DFT results

## Ta2PdS6 (C2/m)
DFT-r2SCAN results
density of states within about 0.2 eV of the Fermi level: 0.092 states/eV per atom

## cubic Ba4Bi3 (I-43d, cubic), Sb_Bi defect, 1 of 12 replaced
DFT-PBEsol results
substitution energy: -0.20 eV

## ferroelectric LiTaO3 (R3c), (11-20) surface, 10.3 Å film
vdW-DF-C09 results
remark: doubtful: it includes the strain energy of another functional's geometry
surface energy: 1.63 J/m²

## rhombohedral CNTi2 (R-3m, rhombohedral)
AM05 results
density of states within about 0.4 eV of the Fermi level: 0.306 states/eV per atom

## tetragonal O4PSc (I-4, tetragonal), (100) face, 8.6 Å thick
MACE-MPA-0 (machine-learned potential) results
surface energy: 0.87 J/m²

## orthorhombic MoN2W (Pmm2, orthorhombic), H_i^{×} defect, 32-atom supercell, referenced to the pure elements
DFT-PBEsol results
remark: doubtful: it includes the strain energy of another functional's geometry
defect formation energy: 1.32 eV

## AlBN2, (11-20) surface slab, thickness ≈ 8 Å, indexed as {110} in the underlying cubic cell, Sb substituted for the outermost Al
DFT-PBE results
ionization potential: 5.12 eV

## ZnSiN2 (P3m1), (11-20) surface, 6.1 Å film
DFT-PBEsol results
surface energy: 1.22 J/m²

## trigonal GaInSeTe (P3m1, trigonal)
PET-OMat-S+D3(BJ) (machine-learned potential) results
energy of formation: -0.39 eV per atom

## LiC (Immm)
GW (G0W0@PBE) results
calculated band gap: 5.51 eV

## A-type O3Sc2, (10-11) face, 10.3 Å thick
DFT-PBEsol results
mean distance to the nearest neighbour: 1.973 Å
distance between the film's outermost nuclei: 9.675 Å
shortest distance between two atoms: 1.887 Å

## monoclinic S8SnTiZr2 (C2/m, monoclinic)
DFT-PBEsol results
energy of mixing from TiSn3S8 and TiZr3S8 in the R-3m structure: 34.09 meV/atom